{"compound": "Ga₁₂NbMg₆", "space_group": "R-3, rhombohedral", "method": "r²SCAN", "spectral width of the indefinite-permittivity range [eV]": 0.00, "average interband contribution to Im(ε) in the 800–2500 nm range": 96}
{"compound": "Bi₆TeO₁₂", "space_group": "R-3, rhombohedral", "method": "r²SCAN", "computed hydrostatic deformation potential of the gap (dE_g/dlnV) [eV]": 2.33, "computed direct band gap deformation potential ∂E_g,dir/∂ln V [eV]": 1.91}
{"compound": "BeSe", "space_group": "P42/mnm", "method": "r²SCAN", "C11 [GPa]": 107, "C12 [GPa]": 57.8, "C13 [GPa]": 42.4, "C33 [GPa]": 163, "C44 [GPa]": 46.4, "C66 [GPa]": 30.5}
{"compound": "SnLiRbSb₂", "space_group": "I-4m2, tetragonal", "method": "r²SCAN+rVV10", "Re(ε) at 633 nm": 12, "ε_2 at 633 nm": 4.2}
{"compound": "C₁₄H₁₆N₂S", "space_group": "P-1, triclinic", "method": "r²SCAN+rVV10", "compression modulus [GPa]": 10}
{"compound": "KNaCaSn", "space_group": "F-43m", "method": "r²SCAN", "heat of formation [eV per atom]": -0.4}
{"compound": "caledonite Pb₅Cu₂(CO₃)(SO₄)₃(OH)₆", "method": "r²SCAN+U+rVV10", "⟨μ_spin(Cu)⟩ including induced moments [Bohr magnetons]": 1}
{"compound": "IrYP", "space_group": "P6₃/mmc, hexagonal", "method": "r²SCAN", "Bader partial charge averaged over Y sites [e]": 1.84, "Bader partial charge averaged over Ir sites [e]": -1.24, "Bader partial charge averaged over P sites [e]": -0.60}
{"compound": "Sc2Rh3Al", "space_group": "Cmmm", "method": "r²SCAN", "reflectance dip wavelength [nm]": 410, "dip reflectance [%]": 33}
{"compound": "Os₄Nd₃Ge₁₃", "space_group": "Pm-3n, cubic", "system": "Os-189 Mossbauer data", "method": "r²SCAN", "Os Mössbauer isomer shift with respect to the ¹⁸⁹Ir source [mm/s]": 0.39}
{"compound": "PtIrFeNb", "space_group": "I-4m2, tetragonal", "method": "r²SCAN", "C11 [GPa]": 333, "C12 [GPa]": 220, "C13 [GPa]": 188, "C33 [GPa]": 423, "C44 [GPa]": 142, "C66 [GPa]": 190}
{"compound": "In₅NiCo₄", "space_group": "P4/mmm, tetragonal", "method": "r²SCAN", "maximum local spin magnetic moment μ_spin within a sphere [Bohr magnetons]": 1.24}